Computed values

Q: What does DFT (r2SCAN) give for a Ga atom occupying a Ge lattice site (Ga_Ge) in zincblende GeSi (ordered structure, -1 charge state)?
A: The Ga-Si bond length (4 nearest Si atoms) is 2.38 Å and the Ga–Si stretching force constant for the 4 nearest Si neighbors is 7.1 eV/Å².

Q: What does DFT (r2SCAN) give for an O vacancy near the interface of amorphous SiO2 on amorphous InGaZnO4 (model 2) (3.0 Å into the amorphous SiO2 from interface 2, at a site bonded to 2 Si) (remark: one site in one model; one charge is only metastable; the same calculation in HSE06 missed its lab check)?
A: The thermodynamic charge-state transition energy (+2/+1) measured from the valence band top of amorphous InGaZnO₄ is 2.67 eV.

Q: What does DD-PBE0 + transition-state theory with r²SCAN prefactors give for V_O defect in amorphous In-Zn oxide, In/Zn = 1/1 (structure 5, 162 atoms per cell) (remark: a learned potential made the glass; not checked against measurements; corrected for the glass's own relaxation)?
A: The activation energy for defect diffusion (charge +2, 100–400 °C) is 1.15 eV and the log₁₀(D₀ / cm² s⁻¹) for charge state +2, 100–400 °C is -2.7.

Task: estimate the DFT (r2SCAN) result for V_Ga–2H near the a-Al₂O₃/a-InGa₃Zn₂O₈ interface (z = 2.2 Å into amorphous InGa₃Zn₂O₈, with z = 0 at interface 1) (remark: one site in one model; a metastable level in HSE06; the glass itself may hold the carrier; includes a wider rearrangement of the stack; the same calculation in HSE06 missed its lab check).
Answer: thermodynamic charge-state transition energy (+1/0) measured from the valence band top of amorphous InGa₃Zn₂O₈ 1.40 eV

Q: What does B3LYP-D4/C-PCM give for the third transition state in the aqueous cleavage of the Ge-N bond of Ge(OH)3-NHGeH3 (a cluster model of germanium oxynitride) by F⁻ (3 further explicit waters, etchant at 1 mol/L, associative path; at this point: H transfer)?
A: The Ge–N distance to the leaving group is 2.063 Å and the abs(ν_imag) is 840 cm^-1.

Q: What does DD-r²SCAN give for the F–H complex (Fᵢ–Hᵢ) in baddeleyite-type HfO₂ (lowest-energy structure taken separately for each charge) (remark: not checked against measurements)?
A: The charge-state transition level (+/0) referenced to the VBM is 1.45 eV, the pressure coefficient of the (+1/0) charge transition level with respect to the valence band edge is 23 meV/GPa and the shift per unit pressure of the (+1/0) trap depth measured from the conduction band edge, EC − ET is -15 meV/GPa.

Q: What does transition-state theory on RPBE with r²SCAN+rVV10's prefactor give for Ir/Ir(111), single adatom at an A-type step with alternating Ir and Ti edge atoms (remark: the same calculation in r2SCAN+rVV10 missed its lab check on barriers; the added element's arrangement is assumed; the prefactor is assumed, and may be tenfold off; only a scale, as the barrier is under 3 kT)?
A: The step-edge exchange rate per path for adatom descent at 400 °C is 1.4e+11 s⁻¹.

Task: estimate the ωB97M-V//ωB97X-D3(BJ) result for the gas-phase ion-pair formation e⁻ + IrCp(cod) → IrCp⁻ + cod⁺ + e⁻ (cod: 1,5-cyclooctadiene) (remark: not checked against measurements).
Answer: thermochemical threshold at 0 K 12.60 eV